hybrid DFT (HSE06) predicts that interstitial aluminum in polar orthorhombic HfO2 in Pca2_1, No. 29 (in the most stable geometry along its diffusion pathway) (remark: not checked against measurements) has a lowest eigenvalue of the elastic dipole tensor in charge state +1, with the Fermi level at the VBM (positive for lattice expansion) of 9.9 eV, an intermediate principal value of the force dipole tensor (elastic dipole, positive for dilation of the crystal) in the +1 charge state, E_F at the valence band top of 12.6 eV and a P_1 in the +1 charge state for E_F = E_v (elastic dipole principal values ordered P_1 ≥ P_2 ≥ P_3, positive for dilatation of the crystal) of 23.4 eV. DFT (r2SCAN) gives a Zn atom (bonded to 5 O at 1.97 to 2.20 Å) in amorphous In-Ga-Zn oxide (In:Ga:Zn = 1:1:4) (defect-free, quenched sample 1) (remark: such values missed their lab check; a learned potential made the glass) a ⁶⁷Zn C_Q of 6.0 MHz and an asymmetry parameter of the nuclear quadrupole interaction of 0.16. DFT (r2SCAN) predicts that Ru at the Cu(111)/3C-SiC(111) coincidence interface with Si-terminated SiC (solute on the most open Cu site, one per 0.72 nm², 13:9 cell match, 13.9° rotation, SiC strain -1.4% and -1.4%) (remark: not checked against measurements; an idealized interface, with no sites tried inside the SiC) has a dopant or impurity segregation energy, bulk Cu substitutional site as zero (negative if trapped) of -0.38 eV. LAK ΔSCF on r2SCAN geometries predicts that a W atom (bonded to 10 W at 2.56 to 3.27 Å; in the electrode's outer plane) in a stack of monoclinic HfO2(010) between W(110) electrodes (remark: atoms' shifts narrowly missed their lab check; one small model of the interface) has a Fermi-level-referenced W 4f7/2 binding energy (calibrated with one measured line) of 30.75 eV and a W 4f chemical shift from the mean binding energy in the electrode interior of -0.33 eV.